Relaxed structures from a DFT study of Si on Ga's site next to interstitial N in GaN (P63mc)

They can include metastable forms and reference structures, such as a clean host or a free molecule. Learned potentials proposed many of the starting structures, and made any amorphous part.

A periodic cell (Ga149N151Si, charge +2, net moment 2 μB), relaxed in HSE06:
301
Lattice="15.9242 0 0 -7.9621 13.7908 0 0 0 15.534" pbc="T T T"
Ga 0.016 1.83 0.025
Ga 3.192 1.837 0.004
Ga 9.548 1.836 0.003
Ga 12.742 1.833 -0.001
Ga -1.586 4.597 -0.001
Ga 1.607 4.601 0.016
Ga 4.781 4.598 0.001
Ga -3.185 7.363 0.003
Ga 0.01 7.362 0.012
Ga 3.188 7.357 0.001
Ga -1.59 10.115 0.001
Ga 1.594 10.113 0.004
Ga 4.778 10.11 0.001
Ga 7.963 10.11 0.001
Ga -6.364 12.867 0.004
Ga -3.182 12.87 -0.001
Ga 0 12.869 0.001
Ga 3.184 12.86 0.012
Ga 6.374 12.857 0.016
N 7.955 4.6 1.942
N 11.141 4.6 1.947
N 6.366 7.358 1.947
N 9.548 7.36 1.942
N 0.003 1.838 1.972
N 3.184 1.839 1.957
N 6.368 1.839 1.95
N 9.55 1.837 1.952
N 12.739 1.837 1.954
N -1.591 4.599 1.954
N 1.594 4.6 1.965
N 4.774 4.598 1.952
N -3.185 7.36 1.952
N 0.002 7.358 1.962
N 3.183 7.357 1.954
N -4.778 10.115 1.95
N -1.592 10.114 1.953
N 1.591 10.114 1.957
N 4.775 10.114 1.954
N 7.96 10.115 1.952
N -6.37 12.872 1.957
N -3.185 12.872 1.952
N 0 12.871 1.953
N 3.184 12.869 1.962
N 6.368 12.869 1.965
Ga 1.599 0.916 2.595
Ga 4.777 0.918 2.587
Ga 7.955 0.917 2.585
Ga 11.141 0.916 2.578
Ga 14.334 0.915 2.585
Ga 0.005 3.678 2.585
Ga 3.187 3.677 2.591
Ga 6.364 3.677 2.581
Ga 9.538 3.676 2.563
Ga 12.737 3.679 2.552
Ga -1.593 6.443 2.578
Ga 1.595 6.44 2.593
Ga 4.775 6.438 2.585
Ga 7.955 6.44 2.575
Ga 11.141 6.451 2.563
Ga -3.186 9.202 2.585
Ga -0.001 9.198 2.592
Ga 3.184 9.195 2.589
Ga 6.367 9.195 2.585
Ga 9.552 9.199 2.581
Ga 4.775 11.948 2.593
Ga -4.776 11.953 2.587
Ga -1.594 11.953 2.586
Ga 1.589 11.951 2.592
Ga 7.964 11.951 2.591
N 1.588 0.922 4.549
N 4.774 0.92 4.541
N 7.958 0.92 4.54
N 11.143 0.925 4.544
N 3.176 3.679 4.546
N 6.36 3.679 4.536
N 9.533 3.675 4.519
N 12.728 3.685 4.517
N -1.599 6.437 4.544
N 1.587 6.438 4.547
N 4.771 6.439 4.539
N 7.954 6.441 4.53
N 11.138 6.456 4.519
N -3.187 9.197 4.54
N -0.003 9.193 4.548
N 3.182 9.196 4.543
N 6.364 9.198 4.539
N 9.549 9.202 4.536
N -4.78 11.955 4.541
N -1.594 11.953 4.54
N 1.591 11.956 4.548
N 4.773 11.956 4.547
N 7.957 11.959 4.546
N 14.325 0.926 4.551
N -0.009 3.68 4.551
Ga 12.732 1.842 5.114
Ga -1.599 4.602 5.114
Ga 11.113 4.617 5.061
Ga 0.002 1.838 5.174
Ga 3.185 1.839 5.176
Ga 6.364 1.84 5.171
Ga 9.543 1.839 5.161
Ga 1.591 4.602 5.175
Ga 4.77 4.602 5.17
Ga 7.944 4.605 5.156
Ga -3.19 7.366 5.161
Ga -0.001 7.358 5.176
Ga 3.182 7.359 5.175
Ga 6.361 7.361 5.169
Ga 9.538 7.367 5.156
Ga -4.781 10.118 5.171
Ga -1.595 10.118 5.174
Ga 1.591 10.114 5.175
Ga 4.773 10.114 5.175
Ga 7.955 10.118 5.17
Ga -6.37 12.872 5.176
Ga -3.187 12.873 5.174
Ga -0.005 12.872 5.174
Ga 3.182 12.871 5.176
Ga 6.364 12.87 5.174
N 11.2 4.567 7.029
N -0.01 1.845 7.137
N 3.18 1.841 7.13
N 6.369 1.842 7.126
N 9.555 1.845 7.125
N 12.725 2.006 7.136
N -1.744 4.526 7.136
N 1.554 4.596 7.132
N 4.767 4.601 7.124
N 7.966 4.605 7.114
N -0.027 7.328 7.137
N 9.55 7.348 7.114
N -3.19 7.352 7.125
N 3.173 7.356 7.131
N 6.362 7.36 7.124
N -4.78 10.112 7.126
N -1.595 10.111 7.129
N 1.589 10.116 7.13
N 4.771 10.123 7.131
N 7.953 10.121 7.124
N -6.374 12.875 7.13
N -3.186 12.872 7.128
N 0 12.875 7.129
N 3.196 12.909 7.137
N 6.352 12.906 7.132
Si 12.659 3.724 7.455
Ga 9.531 3.67 7.735
Ga 11.142 6.46 7.735
Ga 1.599 0.916 7.769
Ga 4.776 0.919 7.763
Ga 7.953 0.917 7.763
Ga 11.136 0.946 7.772
Ga 14.339 0.94 7.772
Ga -0.014 3.662 7.772
Ga 3.177 3.677 7.758
Ga 6.359 3.679 7.753
Ga -1.621 6.432 7.772
Ga 1.587 6.436 7.769
Ga 4.77 6.439 7.762
Ga 7.949 6.443 7.756
Ga -3.188 9.203 7.763
Ga -0.006 9.192 7.759
Ga 3.182 9.196 7.765
Ga 6.363 9.199 7.762
Ga 9.548 9.203 7.753
Ga -4.777 11.953 7.763
Ga -1.594 11.953 7.763
Ga 1.591 11.959 7.759
Ga 4.774 11.957 7.769
Ga 7.959 11.96 7.758
N 12.367 3.893 9.213
N 1.605 0.912 9.721
N 4.786 0.914 9.715
N 7.974 0.92 9.716
N 11.165 0.921 9.727
N 14.378 0.859 9.721
N 0.076 3.668 9.721
N 3.21 3.668 9.71
N 6.356 3.671 9.705
N 9.496 3.676 9.69
N -1.585 6.419 9.727
N 1.595 6.435 9.724
N 4.775 6.436 9.715
N 7.954 6.44 9.711
N 11.119 6.487 9.69
N -3.179 9.183 9.716
N 0 9.198 9.712
N 3.183 9.195 9.717
N 6.368 9.196 9.715
N 9.553 9.209 9.705
N -4.768 11.948 9.715
N 4.779 11.95 9.724
N 7.983 11.935 9.71
N -1.589 11.95 9.716
N 1.589 11.95 9.712
N 13.184 3.421 10.043
Ga 0.031 1.821 10.378
Ga 3.2 1.832 10.357
Ga 6.372 1.834 10.352
Ga 9.552 1.837 10.367
Ga 1.667 4.601 10.364
Ga 4.783 4.599 10.354
Ga 7.904 4.605 10.351
Ga 10.903 4.738 10.377
Ga -3.184 7.359 10.367
Ga 0.023 7.385 10.361
Ga 3.191 7.361 10.358
Ga 6.359 7.362 10.353
Ga 9.518 7.401 10.351
Ga -4.772 10.114 10.352
Ga -1.592 10.117 10.356
Ga 1.594 10.113 10.354
Ga 4.775 10.105 10.358
Ga 7.963 10.108 10.354
Ga 3.171 12.836 10.361
Ga 6.404 12.805 10.364
Ga -6.356 12.862 10.357
Ga -3.179 12.868 10.354
Ga -0.002 12.869 10.356
Ga 12.79 1.533 10.51
Ga -1.302 4.707 10.511
N 0.007 1.835 12.323
N 3.192 1.838 12.308
N 6.375 1.839 12.303
N 9.564 1.836 12.31
N 1.608 4.595 12.314
N 4.786 4.597 12.305
N 7.969 4.595 12.299
N 11.162 4.589 12.267
N -3.177 7.349 12.31
N 9.56 7.35 12.299
N 0.006 7.357 12.31
N 3.188 7.355 12.308
N 6.372 7.354 12.303
N -4.774 10.109 12.303
N -1.589 10.111 12.306
N 1.595 10.112 12.305
N 4.779 10.111 12.308
N 7.966 10.106 12.305
N -6.365 12.866 12.308
N -3.181 12.869 12.306
N 0.004 12.87 12.306
N 3.187 12.866 12.31
N 6.379 12.86 12.314
N 12.751 1.788 12.389
N -1.542 4.612 12.389
Ga 4.784 0.915 12.945
Ga 7.958 0.914 12.945
Ga 6.372 3.674 12.945
Ga 9.55 3.668 12.95
Ga 12.76 3.666 12.934
Ga 4.78 6.435 12.946
Ga 7.96 6.437 12.941
Ga 11.153 6.445 12.95
Ga -3.182 9.2 12.945
Ga 0.005 9.2 12.95
Ga 3.187 9.193 12.948
Ga 6.372 9.192 12.946
Ga 9.559 9.194 12.945
Ga -4.77 11.949 12.945
Ga 1.59 11.945 12.95
Ga -1.59 11.951 12.945
Ga 1.611 0.909 12.953
Ga 11.126 0.894 12.989
Ga 14.372 0.887 13
Ga 0.048 3.659 13
Ga 3.203 3.673 12.954
Ga 1.602 6.437 12.953
Ga -1.58 6.467 12.989
Ga 4.781 11.944 12.953
Ga 7.975 11.939 12.954
N 1.599 0.916 14.903
N 4.78 0.918 14.896
N 7.963 0.918 14.895
N 11.143 0.913 14.922
N 14.346 0.911 14.931
N 0.014 3.67 14.931
N 3.19 3.676 14.902
N 6.372 3.676 14.894
N 9.559 3.677 14.892
N 12.743 3.676 14.885
N -1.589 6.443 14.922
N 1.594 6.434 14.903
N 4.778 6.435 14.896
N 7.962 6.436 14.889
N 11.15 6.433 14.892
N -3.183 9.194 14.895
N 0.002 9.194 14.9
N 3.185 9.194 14.899
N 6.371 9.194 14.896
N 9.557 9.193 14.894
N 7.966 11.949 14.902
N -4.774 11.95 14.896
N -1.59 11.951 14.896
N 1.594 11.95 14.9
N 4.779 11.952 14.903
Ga 6.369 1.837 15.532
Ga 7.959 4.6 15.525
Ga 11.148 4.596 15.527
Ga 6.368 7.356 15.53
Ga 9.55 7.357 15.525
Ga -4.776 10.114 15.532

A periodic cell (Ga149N151Si, charge +1, net moment 1 μB), relaxed in HSE06:
301
Lattice="15.9242 0 0 -7.9621 13.7908 0 0 0 15.534" pbc="T T T"
Ga 12.763 1.853 0.008
Ga 1.585 4.547 0.014
Ga -1.593 4.567 0.009
Ga 11.142 4.599 0.004
Ga 0.003 7.344 0.004
Ga 6.368 7.356 -0.001
Ga 1.597 10.11 0
Ga 3.195 12.873 0.004
Ga 6.407 12.9 0.013
N 0.42 1.601 1.42
N 3.271 1.832 1.926
N 6.389 1.843 1.941
N 9.527 1.848 1.945
N 7.951 4.604 1.95
N -3.206 7.373 1.945
N 3.184 7.355 1.948
N 9.543 7.362 1.95
N -4.771 10.095 1.941
N -1.588 10.108 1.95
N 4.776 10.114 1.948
N -6.322 12.804 1.926
N -3.167 12.861 1.945
N 0.006 12.869 1.95
N 12.647 1.851 1.953
N 1.568 4.591 1.966
N 4.764 4.596 1.951
N 11.128 4.608 1.955
N -1.646 4.666 1.954
N -0.003 7.357 1.958
N 6.363 7.359 1.951
N 1.594 10.111 1.952
N 7.956 10.126 1.95
N 3.181 12.872 1.957
N 6.361 12.895 1.965
N -0.458 2.102 2.3
Ga 1.782 0.813 2.549
Ga 4.834 0.907 2.585
Ga 7.959 0.916 2.587
Ga 11.081 0.918 2.596
Ga 3.179 3.668 2.591
Ga 6.364 3.679 2.584
Ga 9.538 3.684 2.589
Ga 12.71 3.694 2.603
Ga 4.776 6.436 2.588
Ga 7.955 6.44 2.587
Ga 11.133 6.447 2.589
Ga -1.624 6.491 2.596
Ga 1.599 6.454 2.594
Ga -3.184 9.197 2.587
Ga 0.004 9.197 2.592
Ga 3.185 9.193 2.587
Ga 6.369 9.196 2.588
Ga 9.55 9.198 2.584
Ga -4.739 11.91 2.584
Ga -1.578 11.943 2.586
Ga 1.591 11.946 2.591
Ga 4.764 11.937 2.593
Ga 7.966 11.964 2.59
Ga 14.097 0.856 2.723
Ga -0.06 3.909 2.729
N 1.573 0.932 4.478
N 4.773 0.919 4.535
N 7.953 0.919 4.54
N 11.126 0.922 4.549
N 3.174 3.681 4.54
N 6.363 3.678 4.537
N 9.545 3.679 4.542
N 1.591 6.444 4.545
N 4.773 6.437 4.541
N 7.957 6.439 4.54
N 11.14 6.443 4.542
N -1.605 6.452 4.549
N -3.189 9.202 4.54
N -0.001 9.196 4.543
N 3.182 9.195 4.54
N 6.366 9.197 4.54
N 9.551 9.199 4.536
N 4.769 11.949 4.545
N -4.779 11.956 4.535
N -1.592 11.952 4.538
N 1.589 11.952 4.543
N 7.953 11.96 4.539
N 14.272 0.902 4.633
N -0.014 3.739 4.638
N 12.73 3.683 4.555
Ga 3.178 1.843 5.165
Ga 6.365 1.842 5.178
Ga 9.536 1.843 5.186
Ga -0.025 1.853 5.154
Ga 12.693 1.855 5.227
Ga -1.63 4.63 5.228
Ga 1.607 4.621 5.217
Ga 4.776 4.599 5.175
Ga 7.954 4.601 5.177
Ga 11.13 4.606 5.183
Ga -3.198 7.369 5.186
Ga -0.004 7.361 5.185
Ga 3.185 7.361 5.182
Ga 6.366 7.357 5.178
Ga 9.547 7.36 5.177
Ga -4.782 10.116 5.178
Ga -1.594 10.115 5.179
Ga 1.591 10.114 5.181
Ga 4.772 10.11 5.182
Ga 7.959 10.114 5.174
Ga 6.356 12.848 5.215
Ga -6.376 12.876 5.164
Ga -3.183 12.87 5.173
Ga -0.002 12.872 5.179
Ga 3.177 12.872 5.185
N -0.004 1.841 7.115
N 3.18 1.839 7.115
N 6.367 1.841 7.128
N 9.547 1.841 7.137
N 4.776 4.599 7.127
N 7.957 4.599 7.13
N 11.138 4.602 7.136
N -3.191 7.36 7.137
N -0.003 7.356 7.137
N 3.183 7.358 7.134
N 6.366 7.357 7.131
N 9.55 7.358 7.13
N -4.781 10.114 7.127
N -1.594 10.113 7.131
N 1.592 10.113 7.133
N 4.774 10.113 7.134
N 7.96 10.114 7.127
N -6.373 12.876 7.115
N -3.184 12.871 7.123
N -0.001 12.872 7.131
N 3.183 12.873 7.137
N 12.721 1.849 7.163
N -1.611 4.608 7.164
N 1.598 4.606 7.155
N 6.364 12.862 7.153
Ga 1.589 0.921 7.752
Ga 4.777 0.918 7.753
Ga 7.957 0.919 7.768
Ga 11.133 0.917 7.782
Ga 14.324 0.92 7.757
Ga -0.004 3.683 7.758
Ga 3.189 3.679 7.765
Ga 6.368 3.679 7.765
Ga 9.547 3.68 7.771
Ga 12.723 3.687 7.79
Ga -1.598 6.449 7.782
Ga 1.593 6.445 7.779
Ga 4.776 6.437 7.767
Ga 7.958 6.438 7.766
Ga 11.14 6.441 7.771
Ga -3.187 9.198 7.768
Ga -0.001 9.196 7.769
Ga 3.184 9.194 7.772
Ga 6.367 9.195 7.767
Ga 9.552 9.195 7.765
Ga 4.769 11.947 7.778
Ga 7.963 11.948 7.764
Ga -4.777 11.953 7.753
Ga -1.592 11.951 7.764
Ga 1.59 11.951 7.769
N 1.598 0.916 9.706
N 4.784 0.916 9.705
N 7.964 0.918 9.72
N 11.144 0.917 9.732
N 14.328 0.918 9.713
N -0.001 3.681 9.713
N 3.188 3.679 9.715
N 6.37 3.678 9.718
N 9.553 3.678 9.724
N 12.735 3.68 9.738
N -1.592 6.439 9.732
N 1.593 6.438 9.73
N 4.776 6.436 9.721
N 7.961 6.436 9.72
N 11.146 6.436 9.724
N -3.183 9.192 9.72
N 0.002 9.193 9.722
N 3.186 9.193 9.726
N 6.369 9.194 9.721
N 9.554 9.193 9.718
N -4.772 11.947 9.705
N -1.589 11.949 9.716
N 4.775 11.95 9.729
N 7.962 11.948 9.715
N 1.594 11.95 9.722
Ga 0.001 1.838 10.314
Ga 3.198 1.84 10.328
Ga 6.373 1.839 10.349
Ga 1.595 4.597 10.346
Ga -4.776 10.11 10.349
Ga -6.364 12.859 10.328
Ga -3.18 12.868 10.342
Ga 6.371 12.869 10.345
Ga 9.552 1.84 10.359
Ga 12.737 1.838 10.352
Ga -1.593 4.599 10.352
Ga 4.781 4.598 10.353
Ga 7.961 4.598 10.355
Ga 11.141 4.6 10.363
Ga -3.187 7.356 10.36
Ga 0.002 7.358 10.362
Ga 3.186 7.355 10.362
Ga 6.37 7.355 10.355
Ga 9.553 7.355 10.355
Ga -1.59 10.112 10.354
Ga 1.593 10.112 10.358
Ga 4.778 10.111 10.361
Ga 7.962 10.109 10.353
Ga 0.002 12.869 10.354
Ga 3.183 12.868 10.362
N 0.012 1.831 12.267
N 3.207 1.841 12.28
N 6.378 1.837 12.303
N 9.562 1.838 12.313
N 12.748 1.837 12.314
N -1.586 4.589 12.314
N 1.592 4.588 12.308
N 4.779 4.596 12.308
N 7.963 4.596 12.309
N 11.149 4.595 12.316
N -3.181 7.348 12.314
N 0.004 7.35 12.315
N 3.183 7.351 12.317
N 6.37 7.355 12.309
N 9.555 7.354 12.309
N -4.772 10.106 12.303
N -1.587 10.108 12.307
N 1.596 10.111 12.312
N 4.78 10.116 12.317
N 7.964 10.112 12.307
N -6.361 12.851 12.28
N -3.177 12.866 12.295
N 0.006 12.868 12.307
N 3.191 12.869 12.315
N 6.376 12.875 12.308
Ga 1.621 0.903 12.832
Ga 4.792 0.912 12.926
Ga 7.969 0.915 12.939
Ga 11.152 0.916 12.943
Ga 14.345 0.923 12.897
Ga 0.003 3.663 12.897
Ga 3.191 3.674 12.932
Ga 6.372 3.676 12.94
Ga 9.554 3.677 12.946
Ga 12.739 3.678 12.943
Ga -1.587 6.432 12.944
Ga 1.593 6.428 12.948
Ga 4.78 6.434 12.944
Ga 7.962 6.435 12.944
Ga 11.147 6.436 12.946
Ga -3.178 9.189 12.939
Ga 0.005 9.191 12.945
Ga 3.187 9.192 12.946
Ga 6.372 9.192 12.944
Ga 9.557 9.192 12.94
Ga -4.764 11.943 12.926
Ga -1.584 11.947 12.938
Ga 1.597 11.949 12.945
Ga 7.967 11.948 12.932
Ga 4.783 11.955 12.948
N 1.557 0.939 14.778
N 4.776 0.911 14.88
N 7.973 0.915 14.892
N 11.184 0.922 14.898
N 14.481 0.999 14.891
N 0.005 3.505 14.891
N 3.181 3.669 14.892
N 6.368 3.674 14.894
N 9.557 3.676 14.898
N 12.745 3.674 14.902
N -1.576 6.4 14.899
N 1.58 6.39 14.907
N 4.776 6.431 14.897
N 7.961 6.436 14.897
N 11.149 6.434 14.899
N -3.176 9.185 14.892
N 0.007 9.182 14.899
N 3.19 9.19 14.9
N 6.373 9.197 14.897
N 9.556 9.197 14.894
N -1.583 11.946 14.892
N -4.771 11.957 14.88
N 1.606 11.951 14.899
N 4.809 11.984 14.907
N 7.967 11.958 14.891
Si 0.105 1.775 15.306
Ga 3.197 1.841 15.509
Ga 6.377 1.835 15.523
Ga 9.565 1.839 15.528
Ga 4.779 4.595 15.532
Ga 7.96 4.597 15.532
Ga -3.18 7.345 15.529
Ga 3.181 7.343 15.53
Ga 9.553 7.356 15.532
Ga -4.771 10.108 15.523
Ga -1.585 10.107 15.531
Ga 4.785 10.122 15.53
Ga 7.964 10.112 15.532
Ga -6.365 12.859 15.509
Ga -3.173 12.864 15.525
Ga 0.009 12.868 15.531

A periodic cell (Ga149N151Si), relaxed in HSE06:
301
Lattice="15.9242 0 0 -7.9621 13.7908 0 0 0 15.534" pbc="T T T"
Ga 12.767 1.854 0.013
Ga 1.578 4.54 0.021
Ga -1.592 4.566 0.013
Ga 4.773 4.592 0.001
Ga 7.959 4.596 0.001
Ga 11.145 4.598 0.007
Ga 0.002 7.342 0.006
Ga 3.178 7.341 -0.001
Ga 6.367 7.357 0.001
Ga 9.554 7.358 0.001
Ga -1.585 10.107 -0.001
Ga 1.598 10.11 0.002
Ga 4.786 10.126 -0.001
Ga 7.964 10.119 0.001
Ga 0.009 12.868 -0.001
Ga 3.198 12.876 0.006
Ga 6.412 12.912 0.021
N 0.474 1.565 1.409
N 3.296 1.833 1.932
N 6.397 1.841 1.942
N 9.528 1.846 1.946
N 12.639 1.847 1.948
N -1.65 4.68 1.948
N -3.205 7.374 1.946
N -4.766 10.088 1.942
N -6.309 12.778 1.932
N -3.161 12.858 1.947
N 1.565 4.59 1.967
N 4.764 4.597 1.952
N 7.952 4.603 1.952
N 11.131 4.606 1.957
N -0.001 7.359 1.958
N 3.182 7.354 1.95
N 6.363 7.359 1.953
N 9.544 7.361 1.952
N -1.585 10.107 1.952
N 1.596 10.111 1.954
N 4.776 10.116 1.95
N 7.955 10.124 1.952
N 0.009 12.868 1.952
N 3.18 12.87 1.958
N 6.362 12.898 1.967
Ga 1.758 0.824 2.53
N -0.36 2.046 2.462
Ga 4.837 0.907 2.589
Ga 7.963 0.916 2.589
Ga 11.09 0.919 2.596
Ga 3.171 3.66 2.588
Ga 6.362 3.677 2.584
Ga 9.542 3.682 2.589
Ga 12.727 3.684 2.595
Ga 1.594 6.44 2.594
Ga 4.773 6.434 2.589
Ga 7.955 6.44 2.588
Ga 11.137 6.444 2.589
Ga -1.621 6.484 2.596
Ga -3.182 9.194 2.589
Ga 0.006 9.194 2.593
Ga 3.187 9.193 2.588
Ga 6.369 9.198 2.589
Ga 9.551 9.2 2.584
Ga -4.737 11.907 2.589
Ga -1.576 11.942 2.588
Ga 1.595 11.946 2.593
Ga 4.774 11.949 2.594
Ga 7.97 11.972 2.588
Ga 14.15 0.9 2.707
Ga -0.075 3.844 2.707
N 1.613 0.907 4.481
N 4.786 0.915 4.54
N 7.954 0.917 4.542
N 3.174 3.681 4.541
N 6.364 3.678 4.538
N 9.544 3.68 4.543
N 4.774 6.437 4.542
N 7.956 6.439 4.542
N 11.139 6.444 4.543
N 1.595 6.45 4.546
N -3.187 9.201 4.542
N 0 9.197 4.545
N 3.183 9.195 4.541
N 6.366 9.196 4.542
N 9.551 9.198 4.538
N -4.769 11.946 4.54
N -1.588 11.949 4.54
N 4.766 11.942 4.546
N 1.59 11.95 4.545
N 7.954 11.959 4.541
N 11.117 0.921 4.551
N 14.237 0.888 4.645
N 12.728 3.684 4.553
N -0.02 3.775 4.645
N -1.609 6.461 4.551
Ga -0.023 1.852 5.019
Ga 3.182 1.836 5.161
Ga 6.368 1.841 5.179
Ga 9.536 1.843 5.186
Ga 12.69 1.852 5.224
Ga -1.629 4.633 5.224
Ga 1.6 4.621 5.21
Ga 4.772 4.596 5.173
Ga 7.954 4.601 5.177
Ga 11.134 4.604 5.179
Ga -3.197 7.369 5.186
Ga -0.004 7.359 5.183
Ga 3.185 7.361 5.181
Ga 6.365 7.357 5.178
Ga 9.547 7.36 5.177
Ga -4.78 10.113 5.179
Ga -1.592 10.113 5.179
Ga 1.592 10.113 5.181
Ga 4.772 10.11 5.181
Ga 7.96 10.118 5.173
Ga -6.369 12.875 5.161
Ga -3.18 12.869 5.173
Ga 0 12.871 5.179
Ga 3.18 12.873 5.183
Ga 6.352 12.852 5.21
N -0.002 1.84 7.064
N 3.186 1.84 7.115
N 6.369 1.841 7.131
N 9.546 1.842 7.139
N 4.778 4.599 7.127
N 7.957 4.6 7.131
N 11.135 4.604 7.135
N -3.192 7.361 7.139
N -0.002 7.356 7.138
N 3.184 7.358 7.135
N 6.366 7.357 7.132
N 9.549 7.358 7.131
N -4.78 10.112 7.131
N -1.593 10.113 7.133
N 1.593 10.113 7.135
N 4.774 10.112 7.135
N 7.96 10.111 7.127
N -6.37 12.87 7.115
N -3.182 12.869 7.125
N 0 12.872 7.133
N 3.183 12.873 7.138
N 12.715 1.852 7.166
N -1.616 4.611 7.166
N 1.602 4.608 7.153
N 6.365 12.857 7.153
Ga 1.577 0.928 7.725
Ga 14.337 0.928 7.727
Ga -0.005 3.669 7.727
Ga 4.775 0.918 7.753
Ga 7.958 0.919 7.77
Ga 11.135 0.918 7.782
Ga 3.188 3.678 7.761
Ga 6.367 3.679 7.765
Ga 9.547 3.681 7.77
Ga 12.722 3.687 7.788
Ga -1.598 6.447 7.782
Ga 1.592 6.442 7.777
Ga 4.775 6.436 7.767
Ga 7.958 6.438 7.767
Ga 11.14 6.44 7.77
Ga -3.187 9.198 7.77
Ga 0 9.195 7.77
Ga 3.185 9.194 7.773
Ga 6.368 9.195 7.767
Ga 9.551 9.195 7.765
Ga 4.772 11.949 7.777
Ga 7.963 11.949 7.761
Ga -4.777 11.954 7.753
Ga -1.591 11.951 7.765
Ga 1.591 11.951 7.77
N 1.597 0.917 9.69
N 4.785 0.916 9.705
N 7.964 0.918 9.723
N 11.142 0.916 9.732
N 14.329 0.919 9.696
N -0.001 3.68 9.696
N 3.189 3.68 9.713
N 6.369 3.678 9.719
N 9.552 3.678 9.725
N 12.733 3.681 9.737
N -1.592 6.441 9.732
N 1.593 6.438 9.729
N 4.776 6.436 9.722
N 7.961 6.436 9.721
N 11.145 6.437 9.725
N -3.183 9.193 9.723
N 0.002 9.193 9.723
N 3.186 9.193 9.727
N 6.369 9.194 9.722
N 9.554 9.194 9.719
N -4.77 11.947 9.705
N -1.588 11.949 9.718
N 1.594 11.95 9.723
N 4.775 11.95 9.729
N 7.962 11.947 9.713
Ga 0 1.839 10.303
Ga 3.194 1.839 10.321
Ga 12.741 1.837 10.345
Ga -1.59 4.596 10.345
Ga 1.59 4.593 10.339
Ga -6.365 12.864 10.321
Ga -3.181 12.869 10.343
Ga 6.372 12.875 10.339
Ga 6.371 1.838 10.35
Ga 9.553 1.84 10.36
Ga 4.778 4.597 10.354
Ga 7.96 4.598 10.357
Ga 11.141 4.6 10.363
Ga -3.187 7.355 10.36
Ga 0.002 7.357 10.362
Ga 3.185 7.354 10.362
Ga 6.369 7.355 10.356
Ga 9.552 7.356 10.357
Ga -4.776 10.112 10.35
Ga -1.59 10.112 10.355
Ga 1.594 10.112 10.359
Ga 4.778 10.113 10.362
Ga 7.962 10.112 10.354
Ga 0.002 12.87 10.355
Ga 3.184 12.869 10.362
N 0.01 1.833 12.254
N 3.206 1.841 12.272
N 6.377 1.837 12.304
N 9.561 1.839 12.314
N 12.748 1.837 12.307
N -1.587 4.59 12.307
N 1.59 4.587 12.303
N 4.777 4.595 12.308
N 7.962 4.597 12.311
N 11.147 4.597 12.315
N -3.182 7.349 12.314
N 0.004 7.351 12.315
N 3.183 7.351 12.318
N 6.369 7.355 12.311
N 9.554 7.355 12.311
N -4.773 10.107 12.304
N -1.587 10.109 12.308
N 1.596 10.111 12.313
N 4.78 10.117 12.318
N 7.963 10.114 12.308
N -6.361 12.852 12.272
N -3.177 12.867 12.296
N 0.007 12.868 12.308
N 3.191 12.87 12.315
N 6.376 12.878 12.303
Ga 1.616 0.906 12.832
Ga 4.786 0.914 12.929
Ga 7.968 0.916 12.942
Ga 11.155 0.918 12.943
Ga 14.348 0.928 12.901
Ga 0.001 3.659 12.901
Ga 3.186 3.671 12.933
Ga 6.37 3.675 12.943
Ga 9.554 3.678 12.948
Ga 12.74 3.677 12.941
Ga -1.587 6.43 12.943
Ga 1.592 6.424 12.949
Ga 4.779 6.433 12.947
Ga 7.962 6.436 12.946
Ga 11.146 6.436 12.948
Ga -3.179 9.19 12.942
Ga 0.005 9.19 12.947
Ga 3.187 9.192 12.949
Ga 6.372 9.194 12.947
Ga 9.556 9.194 12.943
Ga -4.768 11.947 12.929
Ga -1.586 11.948 12.94
Ga 1.598 11.95 12.947
Ga 4.787 11.958 12.949
Ga 7.968 11.954 12.933
N 1.556 0.94 14.763
N 4.773 0.912 14.881
N 7.973 0.915 14.893
N 11.183 0.922 14.895
N 14.474 1.003 14.886
N -0.002 3.512 14.886
N 3.179 3.668 14.89
N 6.367 3.674 14.896
N 9.556 3.677 14.9
N 12.742 3.676 14.896
N -1.577 6.403 14.895
N 1.58 6.389 14.906
N 4.775 6.431 14.899
N 7.961 6.436 14.898
N 11.148 6.435 14.9
N -3.176 9.187 14.893
N 0.008 9.182 14.9
N 3.191 9.19 14.902
N 6.373 9.198 14.899
N 9.556 9.198 14.896
N -1.583 11.946 14.893
N -4.773 11.959 14.881
N 1.606 11.951 14.9
N 4.811 11.986 14.906
N 7.967 11.962 14.89
Si 0.102 1.78 15.345
Ga 3.183 1.837 15.521
Ga 6.373 1.834 15.527
Ga 9.567 1.838 15.531
Ga -3.178 7.345 15.531
Ga -4.771 10.113 15.527
Ga -6.369 12.874 15.521
Ga -3.176 12.866 15.528
